DFT results

1. rutile TiO2 (P42/mnm), Ag on Ti's site, charge 0, spin 1/2, about D2h symmetry, nucleus: Ti with 6 O at 1.90 to 2.01 Å, 3.6 Å from the atom with the most spin, mean of 4 alike: PBEsol on HSE06 geometries (remark: not checked against measurements; this charge is never the stable one) quadrupole coupling eQVzz/h of ⁴⁷Ti -22.9 MHz
2. 4H-SiC, magnesium–titanium defect pair (MgSi–TiSi), 4H polytype, charge -1, spin 1/2, on the quasi-cubic site of Si and the quasi-cubic site of Si, about C1 symmetry, nucleus: Ti with 4 C at 1.92 to 2.03 Å, part of the defect, 4.97 Å from the atom with the most spin: DD-PBE0 on HSE06 geometries (remark: not checked against measurements) quadrupole coupling eQVzz/h of ⁴⁷Ti -18.9 MHz